Simulation summary

Calculations on the (001) surface of SrLu2O4 (Cmcm) with DFT (r2SCAN) yield a surface energy of 1.25 J/m². Calculations on a (001) slab of Ba2Te6Y3 (C2/m) with r2SCAN+rVV10 yield a surface energy of 0.62 J/m². With DFT (r2SCAN), we obtain for a (103) slab of PrSi2 (I41/amd) a surface energy of 0.79 J/m². With DFT (r2SCAN), we obtain for Al4AuCu5Ga2O12 (P2/m) a density of 6.35 g/cm³ and an energy above competing phases of 33 meV/atom.